Simulation summary

gas-phase reaction [ZnMeI]2 → 2 ZnMeI; CCSD(T)//PBE0-D3(BJ) (remark: not checked against measurements); Δ$_{diss}$H(298 K) 51.4 kJ/mol
the gas-phase reaction [TiMe4]2 → 2 TiMe4; ωB97M-V//PBE0-D3(BJ) (remark: not checked against measurements; unsure, as CCSD(T) disagrees); Δ$_{diss}$H(298 K) 2.6 kJ/mol; reaction Gibbs free energy at 298 K and 1 bar -61 kJ/mol; reaction Gibbs free energy at 500 K and 1 bar -101 kJ/mol; reaction Gibbs free energy at 700 K and 1 bar -140 kJ/mol
the gas-phase reaction [ZnHMe]2 → 2 ZnHMe; ωB97M(2)//PBE0-D3(BJ) (remark: not checked against measurements); Δ$_{diss}$H(298 K) 39.8 kJ/mol
the gas-phase reaction [Cd(NH2)2]2 → 2 Cd(NH2)2; ωB97M-V//PBE0-D3(BJ) (remark: not checked against measurements); Δ$_{diss}$H(298 K) 127.1 kJ/mol; reaction Gibbs free energy at 298 K and 1 bar 75 kJ/mol; reaction Gibbs free energy at 500 K and 1 bar 38 kJ/mol; reaction Gibbs free energy at 700 K and 1 bar 0.0 kJ/mol
gas-phase reaction [La(OEt)3]2 → 2 La(OEt)3; r²SCAN-D4//PBE0-D3(BJ) (remark: not checked against measurements); Δ$_{diss}$H(298 K) 204.8 kJ/mol
gas-phase reaction [Lu(NEtMe)3]2 → 2 Lu(NEtMe)3; ωB97M-V//PBE0-D3(BJ) (remark: not checked against measurements); Δ$_{diss}$H(298 K) 264.8 kJ/mol; reaction Gibbs free energy at 298 K and 1 bar 202 kJ/mol; reaction Gibbs free energy at 500 K and 1 bar 158 kJ/mol; reaction Gibbs free energy at 700 K and 1 bar 115 kJ/mol
gas-phase reaction [LuF3]2 → 2 LuF3; ωB97M-V//PBE0-D3(BJ) (remark: not checked against measurements); Δ$_{diss}$H(298 K) 270.7 kJ/mol; reaction Gibbs free energy at 298 K and 1 bar 216 kJ/mol; reaction Gibbs free energy at 500 K and 1 bar 178 kJ/mol; reaction Gibbs free energy at 700 K and 1 bar 140 kJ/mol
gas-phase reaction [V(NCO)4]2 → 2 V(NCO)4; ωB97M-V//PBE0-D3(BJ) (remark: not checked against measurements; a ground state's spin is unsure); Δ$_{diss}$H(298 K) 66.1 kJ/mol; reaction Gibbs free energy at 298 K and 1 bar -9 kJ/mol; reaction Gibbs free energy at 500 K and 1 bar -60 kJ/mol; reaction Gibbs free energy at 700 K and 1 bar -111 kJ/mol
gas-phase reaction [La(vinyl)3]2 → 2 La(vinyl)3; r²SCAN-D4//PBE0-D3(BJ) (remark: not checked against measurements); Δ$_{diss}$H(298 K) 184.0 kJ/mol
the gas-phase reaction Co2(CO)8 → 2 Co(CO)4; ωB97M-V//PBE0-D3(BJ) (remark: not checked against measurements; unsure, as CCSD(T) disagrees; the dimer is a loose pair); Δ$_{diss}$H(298 K) 59.0 kJ/mol; reaction Gibbs free energy at 298 K and 1 bar -6 kJ/mol; reaction Gibbs free energy at 500 K and 1 bar -53 kJ/mol; reaction Gibbs free energy at 700 K and 1 bar -99 kJ/mol
gas-phase reaction [Cu(OEt)]2 → 2 Cu(OEt); CCSD(T)//PBE0-D3(BJ) (remark: not checked against measurements); Δ$_{diss}$H(298 K) 251.5 kJ/mol
the gas-phase reaction Al3H3(CH3)6 → 3 AlH(CH3)2; optB88-vdW//PBE0-D3(BJ) (remark: not checked against measurements); enthalpy change of dissociation at 298 K 237.5 kJ/mol
gas-phase reaction [Ga(OH)3]2 → 2 Ga(OH)3; CCSD(T)//PBE0-D3(BJ) (remark: not checked against measurements); Δ$_{diss}$H(298 K) 182.8 kJ/mol
gas-phase reaction [BiCl3]2 → 2 BiCl3; r²SCAN-D4//PBE0-D3(BJ) (remark: not checked against measurements); Δ$_{diss}$H(298 K) 44.3 kJ/mol
gas-phase reaction [Sn(OEt)4]2 → 2 Sn(OEt)4; PBE0-D3(BJ) (remark: not checked against measurements); Δ$_{diss}$H(298 K) 138.9 kJ/mol; ΔS(298 K, 1 bar) for the reaction 235 J/(mol K)
gas-phase reaction [Hf(NHMe)4]2 → 2 Hf(NHMe)4; ωB97M(2)//PBE0-D3(BJ) (remark: not checked against measurements); Δ$_{diss}$H(298 K) 185.9 kJ/mol
gas-phase reaction [BMe2F]2 → 2 BMe2F; CCSD(T)//PBE0-D3(BJ) (remark: not checked against measurements; the dimer is a loose pair); Δ$_{diss}$H(298 K) 11.9 kJ/mol
gas-phase reaction Mo2I8 → 2 MoI4; r²SCAN-D4//PBE0-D3(BJ) (remark: not checked against measurements; a ground state's spin is unsure); enthalpy change of dissociation at 298 K 23.9 kJ/mol
gas-phase reaction [Lu(NMe2)3]2 → 2 Lu(NMe2)3; ωB97M-V//PBE0-D3(BJ) (remark: not checked against measurements); Δ$_{diss}$H(298 K) 279.6 kJ/mol; reaction Gibbs free energy at 298 K and 1 bar 221 kJ/mol; reaction Gibbs free energy at 500 K and 1 bar 179 kJ/mol; reaction Gibbs free energy at 700 K and 1 bar 138 kJ/mol
the gas-phase reaction [AlH2(OMe)]2 → 2 AlH2(OMe); CCSD(T)//PBE0-D3(BJ) (remark: not checked against measurements); Δ$_{diss}$H(298 K) 248.6 kJ/mol
gas-phase reaction [InCl2(OH)]2 → 2 InCl2(OH); ωB97M-V//PBE0-D3(BJ) (remark: not checked against measurements); Δ$_{diss}$H(298 K) 222.8 kJ/mol; reaction Gibbs free energy at 298 K and 1 bar 162 kJ/mol; reaction Gibbs free energy at 500 K and 1 bar 118 kJ/mol; reaction Gibbs free energy at 700 K and 1 bar 74 kJ/mol
gas-phase reaction [HfH4]2 → 2 HfH4; PBE0-D3(BJ) (remark: not checked against measurements); Δ$_{diss}$H(298 K) 171.5 kJ/mol; ΔS(298 K, 1 bar) for the reaction 127 J/(mol K)
the gas-phase reaction [B(vinyl)3]2 → 2 B(vinyl)3; CCSD(T)//PBE0-D3(BJ) (remark: not checked against measurements; the dimer is a loose pair); Δ$_{diss}$H(298 K) 16.0 kJ/mol
gas-phase reaction Zr2F8 → 2 ZrF4; r²SCAN-D4//PBE0-D3(BJ) (remark: not checked against measurements); enthalpy change of dissociation at 298 K 94.9 kJ/mol